potassium vanadium bromide (KVBr<sub>6</sub>) (space group I-4); r2SCAN; electronic permittivity: 8.41
CaB<sub>2</sub>O<sub>4</sub> (calcium metaborate) (space group C2); r2SCAN; electronic permittivity: 2.74; lowest optical vibration at Γ: 142 cm⁻¹; highest vibration at Γ, with the longitudinal shift: 1606 cm⁻¹
Na<sub>11</sub>LiP<sub>4</sub>O<sub>16</sub> (space group P-42<sub>1</sub>c); r2SCAN; electronic permittivity: 2.30; lowest optical vibration: 71 cm⁻¹; highest vibration at Γ, with the longitudinal shift: 1100 cm⁻¹; polar coupling factor 1/ε∞ − 1/ε0: 0.279
Cs<sub>2</sub>BeF<sub>4</sub> (cesium tetrafluoroberyllate) (space group Pnma); r2SCAN; electronic permittivity: 2.18; lowest optical vibration at Γ: 42 cm⁻¹; highest vibration at Γ, with the longitudinal shift: 864 cm⁻¹
K2AuAs (space group Cmcm); r2SCAN; electronic permittivity: 6.62
CoTeCl (space group C2/m); r2SCAN; electronic permittivity: 10.17
lithium strontium magnesium antimonide (Li<sub>2</sub>SrMgSb<sub>2</sub>) (space group P3m1); r2SCAN; electronic permittivity: 8.90; lowest optical vibration at Γ: 74 cm⁻¹; highest vibration at Γ, with the longitudinal shift: 370 cm⁻¹; mean frequency of the polar vibrations: 126 cm⁻¹
ReSbO6 (space group R-3); r2SCAN; electronic permittivity: 6.09; lowest optical vibration: 185 cm⁻¹; highest vibration at Γ, with the longitudinal shift: 975 cm⁻¹; width of negative permittivity between 770 and 1250 cm⁻¹: 137 cm⁻¹